crystal; symmetry; case; theory; result
(110) tetragonal RuZr5 surface; P4/mmm; 9.2 Å slab; r²SCAN; surface energy 1.62 J/m²
tetragonal In2CdO4; I41/amd; substitutional Na on the In site, substitution level 1/8; r2SCAN0; "calculated gap between filled and empty levels 1.754 eV; net spin moment of the cell 2 μB; largest spin moment on one atom 0.500 μB"